La2Pt2NiPd7 (C2/m, #12) was studied in MACE-MPA-0 (machine-learned potential), where its isotropic shear modulus μ (Hill approximation) equals 49.12 GPa, its aggregate Young's modulus Y (VRH) equals 130.6 GPa, its maximum zone-centre vibrational frequency of the computational cell equals 228.3 cm⁻¹, its excess enthalpy over a mechanical mixture of Cmmm LaPtPd4 and Cmmm LaPtNi4 equals -2.480 meV per atom, its Poisson's ratio (Voigt–Reuss–Hill average) equals 0.330 and its polycrystalline longitudinal sound velocity equals 4.205 km s⁻¹.
FeCo5Zn2 (I4/mmm, #139) was studied in PET-OMat-S (machine-learned potential), where its isotropic shear modulus μ (Hill approximation) equals 62.66 GPa, its aggregate Young's modulus Y (VRH) equals 166.6 GPa, its C11 equals 291.8 GPa, its C12 equals 46.99 GPa, its C13 equals 150.8 GPa and its C33 equals 187.2 GPa.